C at the Σ9 (111)/(-1-15)[1-10] asymmetric tilt grain boundary in fcc Cu, 1.0 solute atoms per nm² by RPBE (remark: the same calculation in r2SCAN missed its lab check; a lower structure may exist) => segregation energy at the most favorable segregation site, referenced to the lowest-energy bulk Cu site (negative means segregation is favorable) -0.48 eV